Computed values

## Ca6AuZn5 (No. 65)
r²SCAN results
unscreened Drude plasma energy: 5.18 eV
smallest principal value of unscreened ħω_p: 4.84 eV
first (lowest) plasmon energy: 11.53 eV
LSPR quality factor −ε′/ε″ (λ = 633 nm): 0.98
solar energy absorption of an opaque layer: 28 %
luminous transmittance of a 10 nm thick film: 46 %

## Sr3InGaSi2 (No. 44)
r²SCAN results
Drude plasma frequency: 2.43 eV
rms band velocity at the Fermi level: 4.97 ×10⁵ m/s
figure of merit ρ_0λ: 42.5 ×10⁻¹⁶ Ω m²
min. plasma freq.: 0.96 eV
maximum Drude plasma frequency: 3.13 eV
ρλ product along the best axis: 24.1 ×10⁻¹⁶ Ω m²

## C11H15N5OS2 (No. 2)
r2SCAN+rVV10 results
⟨q_Bader⟩(C): 0.37 e
⟨q_Bader⟩(H): 0.06 e
⟨q_Bader⟩(O): -1.21 e
⟨q_Bader⟩(N): -0.88 e
⟨q_Bader⟩(S): 0.27 e

## Rb2PdI2Cl4 (No. 139)
r2SCAN with spin–orbit coupling results
valence-band spin-splitting energy: 0.00 meV
valence-band spin-splitting strength α_v: 0.00 eV Å
conduction band spin-splitting energy: 0.00 meV
conduction band spin splitting parameter α_c: 0.00 eV Å